Calculated properties

Formula, Space group, System, Method, Remark, Result
NbSnSe4, -, "two-dimensional crystal, +3% equibiaxial in-plane strain", DFT (LDA), -, electronic density of states near the Fermi level (within about 0.2 eV) 0.537 states/eV per atom
Y2BiO2, "I4/mmm, No. 139", uniaxial strain ε = +3.6% along [100], DFT (LDA), -, electronic density of states near the Fermi level (within about 0.2 eV) 0.123 states/eV per atom; stress along the uniaxial loading direction (positive for tension) 3.619 GPa
ZrNbSi2Sb2, "P4mm, No. 99", -, DFT-PBEsol, -, electronic density of states near the Fermi level (within about 0.2 eV) 0.275 states/eV per atom; VRH shear modulus G 98.28 GPa; modulus of elasticity (Hill average) 236.0 GPa; single-crystal elastic constant C11 224.7 GPa; single-crystal elastic constant C12 79.55 GPa; single-crystal elastic constant C13 83.48 GPa
Pd5SnTe2, "I4/mmm, No. 139", (001) plane strained biaxially by -2%, rev-vdW-DF2, -, electronic density of states near the Fermi level (within about 0.2 eV) 0.318 states/eV per atom; energy difference ΔE with respect to the unstrained lattice 7.363 meV per atom; mean in-plane stress (negative in compression) -3.256 GPa
GaIn2AlN4, I4/mmm, -, MS-PBEl, -, electronic density of states near the Fermi level (within about 0.2 eV) 0.089 states/eV per atom
Au2Ag2Ga, "C2/c, No. 15", -, HSEsol, -, electronic density of states near the Fermi level (within about 0.2 eV) 0.268 states/eV per atom
ZrIrCo, Imma, "-1.5% biaxial strain in the (010) plane, other dimensions held", DFT-PBEsol, -, electronic density of states near the Fermi level (within about 0.2 eV) 1.083 states/eV per atom; energy difference ΔE with respect to the unstrained lattice 12.31 meV per atom; mean in-plane stress (negative in compression) -9.111 GPa
PtCuPTe2, "Cmc2_1, No. 36", -, DFT-PBEsol, -, "electronic density of states near the Fermi level (within about 0.2 eV) 0.235 states/eV per atom; VRH shear modulus G 30.91 GPa; modulus of elasticity (Hill average) 84.26 GPa; ν_VRH 0.363; speed of sound (longitudinal, polycrystalline) 4.097 km/s; transverse elastic wave velocity in the polycrystal 1.899 km/s"
orthorhombic SrCuO2, -, uniaxial strain ε = -1% along [010], DFT (r2SCAN), -, electronic density of states near the Fermi level (within about 0.2 eV) 0.360 states/eV per atom; spin polarization around the Fermi energy -68.46 %; maximum site-projected spin moment 0.566 μB; energy difference ΔE with respect to the unstrained lattice 0.495 meV per atom; stress along the uniaxial loading direction (positive for tension) -1.276 GPa
LaAu2Cu2, "I4/mmm, No. 139", -, DFT-PBEsol, -, electronic density of states near the Fermi level (within about 0.2 eV) 0.428 states/eV per atom; VRH shear modulus G 11.58 GPa; modulus of elasticity (Hill average) 33.54 GPa; single-crystal elastic constant C11 119.9 GPa; single-crystal elastic constant C12 89.19 GPa; single-crystal elastic constant C13 105.4 GPa
Cu2FeAlO4, "P-3m1, No. 164", -, WC, -, electronic density of states near the Fermi level (within about 0.2 eV) 0.436 states/eV per atom; spin polarization around the Fermi energy -99.59 %; maximum site-projected spin moment 1.008 μB
Sc3HfCd4, "P4/mmm, No. 123", with the lattice vectors of Sc3HfZn4, optPBE-vdW, -, electronic density of states near the Fermi level (within about 0.2 eV) 1.082 states/eV per atom
epsilon-Cu3Sn, "Pmmn, No. 59", +2.4% shear deformation between [100] and [010], DFT (r2SCAN), -, electronic density of states near the Fermi level (within about 0.2 eV) 0.258 states/eV per atom; energy difference ΔE with respect to the unstrained lattice 1.675 meV per atom; shear stress 1.536 GPa
NiNb2S4Se2, C2/m, +1.2% shear strain between [001] and [010], r²SCAN+rVV10, -, electronic density of states near the Fermi level (within about 0.2 eV) 0.174 states/eV per atom
ScRu2As2, "I4/mmm, No. 139", -, DFT (r2SCAN), -, electronic density of states near the Fermi level (within about 0.2 eV) 0.410 states/eV per atom
Rb2WBr6, "Fm-3m, No. 225", with the lattice vectors of Rb2UBr6, DFT (r2SCAN), -, electronic density of states near the Fermi level (within about 0.2 eV) 1.459 states/eV per atom
Mo3Al, "Fm-3m, No. 225", with the lattice vectors of Fe3Al, hybrid DFT (HSE06), -, electronic density of states near the Fermi level (within about 0.2 eV) 0.384 states/eV per atom; average Fermi velocity 7.709 10⁵ m/s
Fe4PtPd, "F-43m, No. 216", uniaxial strain ε = -1% along [001], DFT-PBEsol, -, "electronic density of states near the Fermi level (within about 0.2 eV) 0.734 states/eV per atom; spin polarization around the Fermi energy -5.98 %; maximum site-projected spin moment 2.255 μB; MAE per atom (> 0 for easy axis) -0.051 meV per atom; MCA energy density (+ easy axis, − easy plane) -0.664 MJ/m³; orbital part of the moment on the most strongly magnetic element 0.034 μB"
Zn3PbTe4, "Pm-3m, No. 221", -, TM, -, electronic density of states near the Fermi level (within about 0.2 eV) 0.245 states/eV per atom
V2CoNiSi2, "P-4m2, No. 115", (001) plane strained biaxially by +1%, AM05, -, electronic density of states near the Fermi level (within about 0.2 eV) 1.085 states/eV per atom; maximum site-projected spin moment 0.001 μB
Ga2AlN2As, "P3m1, No. 156", -, LDA (VWN), -, electronic density of states near the Fermi level (within about 0.2 eV) 0.158 states/eV per atom
UPtSn, "P-62m, No. 189", uniaxial strain ε = +1% along [1-100], HISS, -, electronic density of states near the Fermi level (within about 0.2 eV) 0.217 states/eV per atom; spin polarization around the Fermi energy 41.05 %; maximum site-projected spin moment 2.715 μB
Hf3MoSe6, R-3, -, DFT (r2SCAN), -, electronic density of states near the Fermi level (within about 0.2 eV) 0.427 states/eV per atom; spin polarization around the Fermi energy 2.49 %; maximum site-projected spin moment 1.558 μB
Hf4ZrN4, I4/m, -, TM, -, electronic density of states near the Fermi level (within about 0.2 eV) 0.412 states/eV per atom
Pd2AuIn, "P4/mmm, No. 123", -, AM05, -, electronic density of states near the Fermi level (within about 0.2 eV) 0.179 states/eV per atom; average Fermi velocity 6.323 10⁵ m/s
In3P2As, "Immm, No. 71", -, DFT-PBEsol, -, electronic density of states near the Fermi level (within about 0.2 eV) 0.537 states/eV per atom
TaPtS2Se2, Pm, -, OFR2, -, electronic density of states near the Fermi level (within about 0.2 eV) 0.530 states/eV per atom
TaPt3, "Pm-3m, No. 221", "+2% biaxial strain in (110), no Poisson relaxation", hybrid DFT (HSE06), -, electronic density of states near the Fermi level (within about 0.2 eV) 0.941 states/eV per atom; average Fermi velocity 3.371 10⁵ m/s
Sc5SiSeS3, "Cm, No. 8", (010) plane strained biaxially by -3.6%, DFT-PBEsol, -, electronic density of states near the Fermi level (within about 0.2 eV) 0.385 states/eV per atom; energy difference ΔE with respect to the unstrained lattice 42.37 meV per atom; mean in-plane stress (negative in compression) -11.56 GPa
Au7Co, "Fm-3m, No. 225", -, hybrid DFT (HSE06), not the ground state, electronic density of states near the Fermi level (within about 0.2 eV) 0.270 states/eV per atom; spin polarization around the Fermi energy 0.03 %; maximum site-projected spin moment 2.112 μB
Hf6NiGa2, "P-62m, No. 189", -, DFT (LDA), -, electronic density of states near the Fermi level (within about 0.2 eV) 1.069 states/eV per atom
Al2B3N3Sb2, "R3m, No. 160", -, r²SCAN+rVV10, -, electronic density of states near the Fermi level (within about 0.2 eV) 0.207 states/eV per atom